According to BEEF-vdW on rescaled rev-vdW-DF2 geometries, Si-terminated tetragonal MoSi$_2$(112) with F substituted for one first-layer Si atom (F moves off-site on relaxation) (remark: the same calculation in rev-vdW-DF2 missed its lab check on pure metals) has a substitutional formation energy E$_f$ (μ_F from gaseous HF minus 1/2 H$_2$, μ_Si from bulk solid Si) of -0.16 eV and a segregation energy relative to the equivalent site 4.4 Å below the surface (negative if this site is favored) of -3.71 eV.
According to r2SCAN+rVV10 on rescaled rev-vdW-DF2 geometries, C substituting for one Si atom in the top layer of Si/Ti-terminated TiSi(210) (axes b < c < a) (remark: the same calculation in rev-vdW-DF2 missed its lab check on pure metals) has a substitution energy of C for Si (C referenced to gas-phase CH$_4$ minus 2 H$_2$, Si to solid Si) of 2.65 eV and a segregation energy relative to the equivalent site 5.0 Å below the surface (negative if this site is favored) of -0.50 eV.
According to RPBE on rescaled rev-vdW-DF2 geometries, the Pt_Ir defect 1.8 Å below the Ir(100) surface (remark: the same calculation in rev-vdW-DF2 missed its lab check on pure metals; the real surface reconstructs, unlike this one) has an E$_f$(Pt_Ir) with respect to solid Pt and Ir of 0.35 eV and a segregation energy relative to the equivalent site 3.8 Å below the surface (negative if this site is favored) of 0.17 eV.
According to RPBE on r2SCAN geometries, amorphous Ru$_{50}$Ti$_{50}$ with one Ti atom replaced by Mo (arithmetic mean over sites) (remark: not checked against measurements; a learned potential made the glass; only 1 site gave a value) has an E$_f$ of the substitutional defect relative to bulk Mo and bulk Ti of 1.01 eV.
At the BEEF-vdW on rescaled rev-vdW-DF2 geometries level, Nb in place of one Si atom in the top plane of the Si-terminated C54-TiSi2(111) surface (axes a < b < c, Nb relaxes off the site) (remark: the same calculation in rev-vdW-DF2 missed its lab check on pure metals; the clean surface is partly reconstructed) shows an E$_f$(Nb_Si) with respect to solid Nb and Si of 1.41 eV and a segregation energy relative to the equivalent site 4.4 Å below the surface (negative if this site is favored) of -0.06 eV.
At the RPBE on rescaled rev-vdW-DF2 geometries level, the Al_Cu defect 1.8 Å below the Cu(100) surface (remark: the same calculation in rev-vdW-DF2 missed its lab check on pure metals) shows an E$_f$(Al_Cu) with respect to solid Al and Cu of -0.64 eV and a segregation energy relative to the equivalent site 5.4 Å below the surface (negative if this site is favored) of 0.06 eV.
At the rev-vdW-DF2 level, Mg-doped stepped Mo(321) (one dopant atom on the Mo site 4.0 Å below the surface) (remark: this method missed its lab check on pure metals) shows an E$_f$(Mg_Mo) with respect to solid Mg and Mo of 0.78 eV.
At the RPBE on rescaled rev-vdW-DF2 geometries level, substitutional Pt on the Si site 3.1 Å below the Ni-terminated δ-Ni$_2$Si(100) surface (shortest axis b, longest axis c) (remark: the same calculation in rev-vdW-DF2 missed its lab check on pure metals; the clean slab may be magnetic; a whole plane shifted sideways, so it may depend on the slab's size) shows an E$_f$(Pt_Si) with respect to solid Pt and Si of 1.84 eV.
According to BEEF-vdW on rescaled rev-vdW-DF2 geometries, Pt in place of one Ni atom 4.0 Å below the Ni/Si-terminated NiSi(111) surface (axes b < a < c) (remark: the same calculation in rev-vdW-DF2 missed its lab check on pure metals) has a substitution energy of Pt for Ni relative to solid Pt and ferromagnetic bulk Ni of -0.14 eV.
According to BEEF-vdW on rescaled rev-vdW-DF2 geometries, one C atom filling a single Zr vacancy 1.1 Å beneath the Si-terminated (021) facet of ZrSi$_2$ (axes c < a < b, C relaxes off the site) (remark: the same calculation in rev-vdW-DF2 missed its lab check on pure metals; metastable, as a structure with a displaced host atom lies lower) has a substitution energy of C for Zr (C referenced to gas-phase CH$_4$ minus 2 H$_2$, Zr to solid Zr) of 5.70 eV and a segregation energy relative to the equivalent site 4.6 Å below the surface (negative if this site is favored) of -0.83 eV.
At the RPBE on rescaled rev-vdW-DF2 geometries level, the Sn_Pd defect 4.5 Å below the Pd(111) surface (remark: the same calculation in rev-vdW-DF2 missed its lab check on pure metals) shows a substitutional defect formation energy with chemical potentials from solid α-Sn and solid Pd of -2.15 eV.
According to rev-vdW-DF2, Ge in place of one Ta atom 4.2 Å below the Si-terminated TaSi2(10-12) surface (remark: this method missed its lab check on pure metals) has an E$_f$(Ge_Ta) with respect to solid Ge and Ta of 4.28 eV.
At the r2SCAN level, Ru on W's site in amorphous Ru46W28N26 (mean over sites) (remark: not checked against measurements; a learned potential made the glass; only 2 sites gave a value) shows an E$_f$ of the substitutional defect relative to bulk Ru and bulk W of 0.86 eV.
At the RPBE on rescaled rev-vdW-DF2 geometries level, one Cl atom filling a single Ir vacancy 3.5 Å beneath the Si-terminated (011) facet of IrSi (off-site relaxation of Cl, indices for a cell with b < a < c) (remark: the same calculation in rev-vdW-DF2 missed its lab check on pure metals; a whole plane shifted sideways, so it may depend on the slab's size) shows a substitutional formation energy E$_f$ (μ_Cl from gaseous HCl minus 1/2 H$_2$, μ_Ir from bulk solid Ir) of 4.11 eV.
At the RPBE on rescaled rev-vdW-DF2 geometries level, Mo substituting for one Cu atom at a depth of 1.0 Å in Al-terminated θ-CuAl$_2$(001) (remark: the same calculation in rev-vdW-DF2 missed its lab check on pure metals) shows an E$_f$(Mo_Cu) with respect to solid Mo and Cu of 0.67 eV and a segregation energy relative to the equivalent site 3.5 Å below the surface (negative if this site is favored) of -0.58 eV.
According to BEEF-vdW on rescaled rev-vdW-DF2 geometries, substitutional Al at the Co site 3.0 Å below the Co/Si-terminated CoSi(100) surface (remark: the same calculation in rev-vdW-DF2 missed its lab check on pure metals; the clean slab may be magnetic) has a substitution energy of Al for Co relative to solid Al and ferromagnetic bulk Co of 1.24 eV.
According to RPBE on rescaled rev-vdW-DF2 geometries, O in place of one Sc atom 2.6 Å below the Sc-terminated ScSi(010) surface (axes c < a < b, O relaxes off the site) (remark: the same calculation in rev-vdW-DF2 missed its lab check on pure metals) has a formation energy of substitutional O on the Sc site relative to H$_2$O(g) − H$_2$(g) and Sc(s) of 2.35 eV and a segregation energy relative to the equivalent site 4.8 Å below the surface (negative if this site is favored) of -0.18 eV.
According to RPBE on rescaled rev-vdW-DF2 geometries, one Ni atom filling a single Ta vacancy 1.3 Å beneath the Al-terminated (110) facet of Al$_3$Ta (remark: the same calculation in rev-vdW-DF2 missed its lab check on pure metals) has an energy of substituting an atom from ferromagnetic solid nickel for tantalum, with the removed atom going to solid tantalum of 0.99 eV and a segregation energy relative to the equivalent site 4.0 Å below the surface (negative if this site is favored) of 0.24 eV.
At the rev-vdW-DF2 level, Ti substituting for one Si atom at a depth of 4.6 Å in Si-terminated NiSi$_2$(111) (remark: this method missed its lab check on pure metals) shows an E$_f$(Ti_Si) with respect to solid Ti and Si of -0.57 eV.
At the r2SCAN+rVV10 on rescaled rev-vdW-DF2 geometries level, Sb substituting for one Rh atom at a depth of 0.2 Å in Al/Rh-terminated RhAl(110) (Sb moves off-site on relaxation) (remark: the same calculation in rev-vdW-DF2 missed its lab check on pure metals) shows an E$_{form}$(Sb_Rh) with respect to SbH$_3$(g) − 3/2 H$_2$(g) and solid Rh of -0.20 eV and a segregation energy relative to the equivalent site 4.3 Å below the surface (negative if this site is favored) of -4.24 eV.
According to rev-vdW-DF2, B in place of one Al atom in the top plane of the Al/Ru-terminated RuAl(110) surface (remark: this method missed its lab check on pure metals) has an E$_{form}$(B_Al) with respect to BH$_3$(g) − 3/2 H$_2$(g) and solid Al of 0.41 eV and a segregation energy relative to the equivalent site 4.2 Å below the surface (negative if this site is favored) of -0.50 eV.
According to BEEF-vdW on rescaled rev-vdW-DF2 geometries, a single Ga impurity on a subsurface Co site 1.9 Å deep in ferromagnetic Co(0001) (remark: the same calculation in rev-vdW-DF2 missed its lab check on pure metals) has an E$_{sub}$ (Ga from GaH$_3$(g) − 3/2 H$_2$(g), Co to FM bulk Co) of -1.47 eV and a segregation energy relative to the equivalent site 4.0 Å below the surface (negative if this site is favored) of 0.15 eV.
At the rev-vdW-DF2 level, Mg substituting for one Si atom at a depth of 3.1 Å in Si-terminated PtSi(011) (shortest axis b, longest axis c) (remark: this method missed its lab check on pure metals) shows an E$_f$(Mg_Si) with respect to solid Mg and Si of -0.54 eV and a segregation energy relative to the equivalent site 5.1 Å below the surface (negative if this site is favored) of -0.08 eV.
At the BEEF-vdW on rescaled rev-vdW-DF2 geometries level, a single substitutional Mo impurity in the surface plane of Pt(111) (remark: the same calculation in rev-vdW-DF2 missed its lab check on pure metals) shows an E$_f$(Mo_Pt) with respect to solid Mo and Pt of -0.64 eV and a segregation energy relative to the equivalent site 4.6 Å below the surface (negative if this site is favored) of 1.02 eV.
According to BEEF-vdW on rescaled rev-vdW-DF2 geometries, substitutional Pd at the Al site 4.9 Å below the Al/Sc-terminated Al$_3$Sc(111) surface (remark: the same calculation in rev-vdW-DF2 missed its lab check on pure metals) has an E$_f$(Pd_Al) with respect to solid Pd and Al of -0.83 eV.
According to r2SCAN+rVV10 on rescaled rev-vdW-DF2 geometries, B_Ta in ε-TaN(10$\bar{1}$1) (N termination, site depth 0.6 Å) (B moves off-site on relaxation) (remark: the same calculation in rev-vdW-DF2 missed its lab check on pure metals) has an E$_{form}$(B_Ta) with respect to BH$_3$(g) − 3/2 H$_2$(g) and solid Ta of 0.71 eV and a segregation energy relative to the equivalent site 3.7 Å below the surface (negative if this site is favored) of -3.11 eV.
According to r2SCAN+rVV10 on rescaled rev-vdW-DF2 geometries, the Pt_Rh defect 2.2 Å below the Rh(111) surface (remark: the same calculation in rev-vdW-DF2 missed its lab check on pure metals; the slab may have a lower magnetic state) has an E$_f$(Pt_Rh) with respect to solid Pt and Rh of 0.00 eV and a segregation energy relative to the equivalent site 4.3 Å below the surface (negative if this site is favored) of 0.08 eV.
According to BEEF-vdW on rescaled rev-vdW-DF2 geometries, a single Cl-for-Si substitution in the terminating Si plane of CoSi$_2$(111) (remark: the same calculation in rev-vdW-DF2 missed its lab check on pure metals; the thin clean slab is slightly more stable with its upper planes slid) has a substitutional formation energy E$_f$ (μ_Cl from gaseous HCl minus 1/2 H$_2$, μ_Si from bulk solid Si) of 0.26 eV and a segregation energy relative to the equivalent site 6.1 Å below the surface (negative if this site is favored) of -3.07 eV.
At the BEEF-vdW on rescaled rev-vdW-DF2 geometries level, a single Cu impurity on a subsurface Ni site 5.2 Å deep in ferromagnetic Ni(100) (remark: the same calculation in rev-vdW-DF2 missed its lab check on pure metals) shows a substitution energy of Cu for Ni relative to solid Cu and ferromagnetic bulk Ni of 0.14 eV.
At the RPBE on rescaled rev-vdW-DF2 geometries level, I in place of one Ta atom 4.6 Å below the Ta(110) surface (remark: the same calculation in rev-vdW-DF2 missed its lab check on pure metals) shows a substitutional formation energy E$_f$ (μ_I from gaseous HI minus 1/2 H$_2$, μ_Ta from bulk solid Ta) of 2.43 eV.
At the rev-vdW-DF2 level, Mg substituting for one Al atom in the top layer of Al/Co-terminated CoAl(110) (remark: this method missed its lab check on pure metals) shows an E$_f$(Mg_Al) with respect to solid Mg and Al of 0.91 eV and a segregation energy relative to the equivalent site 4.1 Å below the surface (negative if this site is favored) of -0.57 eV.
At the rev-vdW-DF2 level, the S_W defect 3.1 Å below the W(100) surface (remark: this method missed its lab check on pure metals) shows a formation energy of substitutional S on the W site relative to H$_2$S(g) − H$_2$(g) and W(s) of 1.90 eV and a segregation energy relative to the equivalent site 4.6 Å below the surface (negative if this site is favored) of -0.72 eV.